Calculated properties

r2SCAN gives an Ag-for-Si substitution in zirconium silicate (I4₁/amd) (remark: the spin is unsure; this charge state isn't settled) a μ_Ag in the PAW sphere at defect charge state q = +2 of -0.01 μB, a μ_Ag in the PAW sphere at defect charge state q = 0 of 0.19 μB and a μ_Ag in the PAW sphere at defect charge state q = -2 of 0.45 μB.